Simulation summary

| formula | theory | remark | Allen-Feldman thermal conductivity at 100 K [W m-1 K-1] | Allen-Feldman thermal conductivity at 150 K [W m-1 K-1] | Allen-Feldman thermal conductivity at 200 K [W m-1 K-1] | Allen-Feldman thermal conductivity at 250 K [W m-1 K-1] | Allen-Feldman thermal conductivity at 400 K [W m-1 K-1] | Allen-Feldman thermal conductivity at 500 K [W m-1 K-1] |
|---|---|---|---|---|---|---|---|---|
| a-Se<sub>72</sub>Te<sub>20</sub>In<sub>8</sub> | r²SCAN+rVV10 | a learned potential made the glass; this method failed its lab check; its conductivities tend to be low | 0.130 | 0.135 | 0.137 | 0.138 | 0.140 | 0.140 |